{"formula": "Cu(111) clean surface", "case": "reaction Me* → CH2* + H* (ligand's decomposition on a metal; following CH4 → Me* + H), cell cross-section 0.88 nm² parallel to the surface", "xc": "r2SCAN+rVV10", "remark": "not checked against measurements", "energy change of the reaction [eV]": 0.80, "reaction energy to the product, at the best site found [eV]": 0.73}
{"formula": "pristine monoclinic HfO2(001)", "case": "F atom (bonded to Mo; F-Mo 1.81 Å; one of 2 alike) of intact adsorbed MoF6, adsorption density 0.95 nm⁻²", "xc": "r2SCAN on r2SCAN+rVV10 geometries", "remark": "the surface is metastable, as it has a lower form; partly dissociated, with a bond stretched by over 18%; at best metastable, as a reacted form is lower; a bond of the surface opens", "F Bader charge (ground state) [e]": -0.52, "initial-state ΔBE(F 1s) range across like atoms (max − min) [eV]": 0.14}
{"formula": "monoclinic WO3 with 0.9 S-for-O substitutions per nm² on its originally clean (001) facet", "case": "simulation cell with a 1.08 nm² cross-section parallel to the surface", "xc": "r2SCAN+rVV10", "mean Bader charge of added S bonded to 1 W [e]": -0.49, "mean S-W bond length for added sulfur bonded to 1 W [Å]": 2.116}
{"formula": "h-boron nitride", "case": "vacant B site neighboring a N-on-B antisite defect (VB–NB), at the measured lattice, charge -2, spin 1/2, about C1 symmetry, nucleus: B with 3 N at 1.43 to 1.48 Å, 2.39 Å from the atom with the most spin", "xc": "PBEsol on HSE06 geometries", "¹¹B Fermi contact term A_iso [MHz]": -0.45, "A_dip(¹¹B) (A∥ = A_iso + 2A_dip) [MHz]": 5.70, "boron-11 quadrupole coupling constant (QCC) [MHz]": 2.84, "Voronoi atomic spin population ρ [electrons]": 0.093}
{"formula": "amorphous Ga-Zn oxide (Ga:Zn = 1:1)", "case": "O atom (neighbours Ga at 1.84 Å (which has 4 O), Zn at 1.98 Å (4 O), Zn at 2.02 Å (3 O), Zn at 2.08 Å (5 O); 3.36 Å from the defect) at an O vacancy holding one H (charge 0; as H on metal; the missing O was bonded to 1 Ga and 3 Zn; nearest metals Zn at 1.8 Å, Ga at 1.9 Å, Zn at 1.9 Å, Zn at 2.0 Å and Zn at 3.7 Å)", "xc": "LAK on r2SCAN geometries", "remark": "not checked against measurements; a learned potential made the glass; it may ionize in a larger cell; this form is never the stable one in HSE06", "¹⁷O isotropic hyperfine coupling constant [MHz]": -51.3, "smallest-magnitude ¹⁷O A-tensor principal component [MHz]": -43.8, "principal value of A(¹⁷O) with the second-largest magnitude [MHz]": -44.3, "principal value of A(¹⁷O) with the largest magnitude [MHz]": -65.7}
{"formula": "N-modified Mo(110) (7.2 N nm⁻² added to the bare surface)", "case": "recoil ejection of N from the surface, outermost surface N, 3-fold coordinated to Mo, one run after a 6.784 eV kick straight out along the normal, lateral cell area 0.84 nm², 0 K", "xc": "r2SCAN molecular dynamics", "maximum restoring force on the N atom [eV/Å]": 6.37, "upward displacement of the N atom at maximum force [Å]": 0.71, "θ_exit (from the surface normal, as the N comes clear) [degrees]": 17, "E_kin,∥(N) on clearing the surface [eV]": 0.02, "slab kinetic energy as the N atom clears the surface [eV]": 0.25, "max atomic displacement (slab atoms, at the time of N escape) [Å]": 0.26}
{"formula": "SiH3Cl* → SiH3* + Cl* on Co/Si-terminated CoSi(100) with 1.3 iPr-amd per nm²", "case": "1.56 nm² cell, iPr-amd: N,N'-diisopropylacetamidinate", "xc": "optB88-vdW//rev-vdW-DF2", "remark": "not checked against measurements; it may split as it lands", "reaction energy for separately adsorbed reactants and products [eV]": -0.12}
{"formula": "gaseous IrO(OH)", "case": "name: hydroxooxoiridium", "xc": "G0W0@ωB97X-D3(BJ)//ωB97X-D3(BJ)", "remark": "not checked against measurements", "negative of the energy of occupied level 7 relative to vacuum, counted from the highest, degenerate levels grouped [eV]": 29.9, "negative of the energy of occupied level 8 relative to vacuum, counted from the highest, degenerate levels grouped [eV]": 32.5}
{"formula": "one Co interstitial in carbon-doped oxide (SiCOH) with a methyl-to-Si ratio of 1/3", "case": "net charge +1, mean of per-cell minimum-energy sites", "xc": "DFT-r2SCAN", "remark": "this method missed its lab check; the glass is a bond-switching model", "NN distance around Co [Å]": 2.05}
{"formula": "atomic H adsorbed on Si-terminated NbSi2(10-12) precovered with 5.9 N per nm²", "case": "1.53 nm² cell", "xc": "rev-vdW-DF2", "remark": "the surface itself rearranges; the layer has a lower arrangement that the search missed", "net adsorbate charge (Bader partitioning of the electron density) [e]": -0.61, "adsorption-induced work function change [eV]": -0.03, "upper end of the adsorbate's harmonic vibrational spectrum [cm^-1]": 1820}
{"formula": "Cl/Ge(001)-(2×1), Cl-covered everywhere but the reaction site", "case": "reaction Si3H8(g) → SiH(SiH3)2* + H* (dissociative adsorption) at the two atoms of one dimer (bare Ge and bare Ge), cell cross-section 2.56 nm² parallel to the surface", "xc": "r2SCAN+rVV10", "d(Si–Ge) at the TS (bond formed) [Å]": 2.93, "d(H–Ge) at the TS (bond formed) [Å]": 1.65, "transition-state interatomic distance of the Si–H bond broken in the reaction [Å]": 1.84, "minimum possible magnitude of the imaginary frequency at the saddle point [cm^-1]": 127}
{"formula": "platinum dialuminide", "sg": "Fm-3m", "case": "interstitial I atom (I_i), lowest-energy site, I kicks out Pt and occupies its site, I coordinated by 8 Al and 1 Pt, host Pt displaced off-lattice", "xc": "DFT-r2SCAN", "energy quantum of the softest of the three localised iodine vibrations with the host held fixed [meV]": 12, "second-lowest of the three local vibrational mode energies of I (host atoms fixed) [meV]": 12, "highest of the three localised-mode energies of iodine (frozen host) [meV]": 14}
{"formula": "hydroxylated β-Ga2O3(010) surface (5.8 terminal OH nm⁻², 5.8 bridging OH nm⁻²)", "case": "reaction O-GaMe2* + O → O-GaOMe* + Me (ligand's substitution by a radical; following O-H* + GaMe3 → O-GaMe2* + CH4; the grafted Ga is bonded to one O and one OH of the surface), cell cross-section 1.37 nm² parallel to the surface", "xc": "r2SCAN+rVV10", "remark": "not checked against measurements; a lower path may exist", "activation energy with respect to the adsorbed reactant [eV]": 0.38, "transition-state energy relative to the separated reactants [eV]": -0.19, "Ea,rev (from adsorbed products) [eV]": 1.89}
{"formula": "a-InGaZnO (In:Ga:Zn = 1:2:1)", "case": "In atom (bonded to 5 O at 2.01 to 2.27 Å), non-defective cell, melt-quench realization 6", "xc": "DFT-r2SCAN", "remark": "such values missed their lab check, which had only other elements; a learned potential made the glass", "quadrupole coupling constant C_Q of ¹¹⁵In [MHz]": -153, "asymmetry parameter of the nuclear quadrupole interaction": 0.15}
{"formula": "near-interfacial H_i defect in the SiO2-on-4H-SiC(1-100) structure", "case": "z = 1.8 Å into a-SiO2 (z = 0 at interface 2), nearest bonded atoms 1 O at q = +1 and 1 C at q = -1", "xc": "HISS", "remark": "one site in one model; the H stays a proton, with its electrons on the stack's own atoms; the same calculation in HSE06 missed its lab check", "Et − Ev (+1/0), 4H-SiC [eV]": 1.13}
{"formula": "Rh(CO)2* dissociation into Rh(CO)* and CO* on Rh(100)", "xc": "rev-vdW-DF2", "remark": "this method puts whole depositions too far uphill", "reaction energy for separately adsorbed reactants and products [eV]": 0.14}